{"compound": "monoclinic CrRhTa₂V₂", "space_group": "P2/m", "method": "mBEEF", "theoretical band gap [eV]": 0.00}